Task: estimate the DFT (r2SCAN) result for barium titanium tin oxide (Ba$_2$TiSnO$_6$) [#123] (-2% biaxial strain in the (110) plane).
Answer: V/N 13.1 Å³ per atom